First-principles data

We ran transition-state theory on optB88-vdW//r2SCAN+rVV10 on bis(tert-butylimido)bis(dimethylamido)molybdenum adsorbed on amorphous Al2O3 with 7.2 OH per nm² (2.22 nm² cell) (remark: not checked against measurements; includes a surface proton's move; one patch of a glass that a learned potential made; the slab has a lower form) and found that its Arrhenius activation energy of molecular desorption (250 °C) is 1.65 eV, its log10 of the rate constant of molecular desorption in s⁻¹ (150 °C) is 5.0, its log10 of the rate constant of molecular desorption in s⁻¹ (250 °C) is 8.7, its log10 of the rate constant of molecular desorption in s⁻¹ (350 °C) is 11.3 and its log10 of the rate constant of molecular desorption in s⁻¹ (450 °C) is 13.1.

We ran transition-state theory on HSE06-D3(BJ)//r2SCAN+rVV10 on bis(cyclopentadienyl)ruthenium adsorbed on a full inhibitor layer of (dimethylamino)trimethylsilane (bound by SiMe3(NMe2) + H* → SiC3H9* + C2H7N; 0.7 per nm²) on methylated amorphous SiO2 with 2.8 Si-CH3/nm² and 1.4 OH/nm² (model of SiOCH) (1.45 nm² cell) (remark: not checked against measurements; one patch of a glass that a learned potential made; the slab may have a lower form; with estimated vibrations) and found that its Arrhenius activation energy of molecular desorption (250 °C) is 0.60 eV, its log10 of the rate constant of molecular desorption in s⁻¹ (150 °C) is 9.1, its log10 of the rate constant of molecular desorption in s⁻¹ (250 °C) is 10.5 and its log10 of the rate constant of molecular desorption in s⁻¹ (350 °C) is 11.4.

When tetrakis(dimethylamido)hafnium adsorbed on a full inhibitor layer of hexanethiol (bound by HexSH + OH* → C6H13S* + H2O; 4.2 per nm²) on amorphous HfO2 with 6.7 OH/nm² (1.19 nm² cell) is calculated with transition-state theory on optB88-vdW//r2SCAN+rVV10 (remark: not checked against measurements; one patch of a glass that a learned potential made; with estimated vibrations), the Arrhenius activation energy of molecular desorption (250 °C) is 0.91 eV, the log10 of the rate constant of molecular desorption in s⁻¹ (150 °C) is 8.3, the log10 of the rate constant of molecular desorption in s⁻¹ (250 °C) is 10.4 and the log10 of the rate constant of molecular desorption in s⁻¹ (350 °C) is 11.8.

When bis(2,4-dimethylpentadienyl)ruthenium adsorbed on W(110) (clean surface) (1.13 nm² cell) is calculated with transition-state theory on rev-vdW-DF2//r2SCAN+rVV10 (remark: this method missed its lab check on desorption; crowded by its periodic images; the adsorbed molecule has a nearly broken bond), the Arrhenius activation energy of molecular desorption (250 °C) is 4.90 eV, the log10 of the rate constant of molecular desorption in s⁻¹ (150 °C) is -39.3, the log10 of the rate constant of molecular desorption in s⁻¹ (250 °C) is -28.1, the log10 of the rate constant of molecular desorption in s⁻¹ (350 °C) is -20.6 and the log10 of the rate constant of molecular desorption in s⁻¹ (450 °C) is -15.1.